{"compound": "barium gold aluminum germanide (BaAuAl₂Ge)", "space_group": "I4mm", "method": "SOGGA", "remark": "doubtful: it includes the strain energy of another functional's geometry", "formation energy per atom [eV/atom]": -0.56}
{"compound": "LiCuAlGaSe4", "space_group": "I-4", "method": "SCAN+rVV10", "remark": "doubtful", "hole conductivity effective mass (directional harmonic mean) [m_0]": 0.575}